Compound  System  Theory  Remark  ω_max of H (harmonic) [cm⁻¹]  H Bader charge [e]
single H trapped at an O vacancy in amorphous In–Ti–O with an In:Ti cation ratio of 5:1  -1 charge state, H–In and H–Ti bond lengths 1.95 and 1.97 Å, shortest H···O distance 2.50 Å  DFT-r2SCAN  a learned potential made the glass; this method's wavenumbers just missed their lab check  1180  -0.52
H interstitial in amorphous In-Si-O (In:Si = 14:1)  -1 charge state, H–In bond length 1.75 Å, shortest H···O distance 2.49 Å  DFT-r2SCAN  a learned potential made the glass; this method's wavenumbers just missed their lab check  1637  -0.38
an O vacancy holding one H in amorphous Ga-Sn-Zn oxide (Ga:Sn:Zn = 1:2:4)  charge -1, with H bonded to Ga at 1.65 Å, Zn at 2.23 Å, and 2.45 Å from the nearest O  DFT-r2SCAN  a learned potential made the glass; this method's wavenumbers just missed their lab check  1505  -0.47
H at an interstitial site in a-SnO₂  charge -1, H coordinated by 2 Sn (1.75 Å, 1.93 Å), nearest-neighbour O of H at 2.26 Å  DFT-r2SCAN  a learned potential made the glass; this method's wavenumbers just missed their lab check  1891  -0.43
single H trapped at an O vacancy in amorphous In–Ge–O with an In:Ge cation ratio of 5:1  charge +1, H coordinated by 2 In (1.95 Å, 2.09 Å), nearest-neighbour O of H at 2.81 Å  DFT-r2SCAN  a learned potential made the glass; this method's wavenumbers just missed their lab check  1208  -0.48
single H trapped at an O vacancy in amorphous Sn–Zn–O with an Sn:Zn cation ratio of 1:1  q = -1, H bound to 3 Zn at 1.73/1.86/2.13 Å, closest H···O contact 2.43 Å  DFT-r2SCAN  a learned potential made the glass; this method's wavenumbers just missed their lab check  1202  -0.46